Computed values

We ran GGA-PBEsol on rutile TiO$_2$ with 2 Ti replaced by La and 1 oxygen vacancy in a supercell of 8 formula units (most stable candidate in the search, (101) layer of P1 symmetry locked in plane to the SnO$_2$ lattice) (remark: not checked against measurements; the rutile cell is probably only metastable; the rutile cell is partly reconstructed; for one orientation of the dopants; the film keeps a shear from its dopants' order) and found that its strain applied to the film plane via the basal-plane lattice parameter (tension positive) is -5.77 % and its in-plane film strain due to the mismatch in c (positive if tensile) is 6.65 %.